{"formula": "grain boundary diffusion of Si along the Σ5 (310)[001] symmetric tilt grain boundary in fcc Al", "xc": "DFT (r2SCAN)", "remark": "this method missed its lab check", "energy change on segregation from the lowest-energy site in bulk Al (negative if energetically favourable) [eV]": -0.29}